Computed values

* monoclinic HfO2 in P21/c, Lu on Hf's site next to Zr on Hf's site, charge +1, spin 1, about C1 symmetry, nucleus: Zr with 7 O at 2.07 to 2.18 Å, part of the defect, 3.69 Å from the atom with the most spin: DD-PBE0 on HSE06 geometries (remark: the isotropic part lacks core polarization) ⁹¹Zr anisotropic hyperfine coupling constant b (A∥ = a + 2b) -0.37 MHz
* AlN, O–Zr complex (O_N–Zr_Al), charge -1, spin 1/2, about Cs symmetry, nucleus: Zr with 1 O at 2.11 Å and 4 N at 2.11 to 2.80 Å, part of the defect and with the most spin: HSE06 hybrid DFT (remark: hardly checked against measurements for such a metal; the orbital term is left out, and may be large; the isotropic part lacks core polarization) ⁹¹Zr anisotropic hyperfine coupling constant b (A∥ = a + 2b) 15.4 MHz